tetragonal Ba5Bi2OS [#123] was studied in r2SCAN, where its hole effective mass (harmonic mean over directions) equals 0.239 m0.

Within LDA, triclinic CsSnTeS2 [#1] (remark: doubtful: it includes the strain energy of another functional's geometry) is found to have a heat of formation of -0.6 eV/atom.

ZrVInC [P-3m1] was studied in PBEsol, where its softest optical mode frequency at q = 0 (negative if unstable) equals 64.77 cm⁻¹, its basal-plane resistivity due to electron-phonon scattering at 300 K equals 34.88 uOhm cm, its phonon contribution to the c-axis resistivity at 300 K equals 224.0 uOhm cm, its λ equals 0.559 and its conduction-electron mean free path at 300 K equals 4.629 nm.

tetragonal ordered Ta1.5Nb0.5W [#123] was studied in HISS, where its softest optical mode frequency at q = 0 (negative if unstable) equals 58.26 cm⁻¹.

Within SCAN+rVV10, In4NAs2P [P3m1] is found to have a heat of formation of -0.1 eV/atom.

monoclinic SnPt2S2Se4 [#12] was studied in LDA (remark: doubtful: it relaxed to a cell whose proportions differ from the given one's by over 8%), where its average volume per atom equals 20 Å^3/atom.

NbNS [Immm] was studied in PBEsol (remark: without LO-TO splitting), where its ω_max(Γ) equals 949 cm⁻¹.

cubic Ba2YAuO6 [#225] was studied in HSE06 (remark: doubtful: it includes the strain energy of another functional's geometry), where its heat of formation equals -2.1 eV/atom.

W2P3 [P-6m2] was studied in HSE06 (remark: without LO-TO splitting), where its ω_max(Γ) equals 580 cm⁻¹.

tetragonal LaEuPo2 [#123] was studied in TM, where its density of states N(E) averaged over approximately E_F ± 0.2 eV equals 0.517 states/eV per atom, its mean Fermi velocity ⟨v_F⟩ equals 5.301 10⁵ m/s, its spin polarisation near the Fermi level equals 22.06 % and its largest atomic spin magnetic moment equals 6.526 Bohr magnetons.

Within rVV10, V2SSeTe2 [P3m1] (remark: without LO-TO splitting) is found to have an ω_max(Γ) of 301 cm⁻¹.

Within PBEsol, monoclinic ordered Ga1.5Al0.5NP [#8] (remark: doubtful: the gap is so narrow that the bands may be crossed or inverted) is found to have a calculated E_g of 0.1 eV.

hexagonal Mg2CoAl3 [#194] was studied in PBEsol, where its softest optical mode frequency at q = 0 (negative if unstable) equals 117.6 cm⁻¹, its basal-plane resistivity due to electron-phonon scattering at 300 K equals 30.74 uOhm cm, its phonon contribution to the c-axis resistivity at 300 K equals 20.85 uOhm cm, its λ equals 0.437 and its conduction-electron mean free path at 300 K equals 5.748 nm.

tetragonal Ta4WRu [#123] was studied in MACE-MPA-0 (machine-learned potential), where its softest optical mode frequency at q = 0 (negative if unstable) equals 69.99 cm⁻¹.

Within r2SCAN, Cs2MnI5Br [I4mm] is found to have a heat of formation of -1.3 eV/atom.

cubic RuPtCuAl [#216] was studied in HISS, where its bulk modulus K equals 225 GPa.

cubic Ti6IrBi [#200] was studied in HISS, where its softest optical mode frequency at q = 0 (negative if unstable) equals 100.0 cm⁻¹.

Within r²SCAN-L, Sn3S2Se [P4/mmm] (remark: doubtful: it includes the strain energy of another functional's geometry) is found to have a heat of formation of -0.4 eV/atom.

KNa2P [Pmmn] was studied in HSE06, where its calculated E_g equals 0.9 eV.

trigonal AgAlS2 [#156] (-0.8% biaxial strain in the (11-20) plane) was studied in HSE06, where its calculated smallest direct gap equals 3.050 eV, its energy difference ΔE with respect to the unstrained lattice equals 1.286 meV per atom and its direction-averaged in-plane stress σ_ip (positive for tension) equals -1.381 GPa. Measurements on unstrained AgAlS2 (chalcopyrite, I-42d) find a band gap of 3.13 eV.

rhombohedral BeZn4SSe4 [#160] was studied in PET-OMat-S (machine-learned potential), where its heat of formation equals -0.7 eV/atom.

Within PBEsol, CdY2Ag [P4/mmm] (-1.2% biaxial strain in the (001) plane) (remark: doubtful: differences from other cells or methods may come from unequal k-meshes, smearings or other settings; without LO-TO splitting) is found to have an ω_max(Γ) of 143 cm⁻¹.

monoclinic Na2In3Br5 [#12] was studied in PBEsol (remark: without LO-TO splitting), where its ω_max(Γ) equals 157 cm⁻¹.

Within HSE06, Cs4ZnSb2 [R-3m] is found to have an electron band mass of 0.27 m0.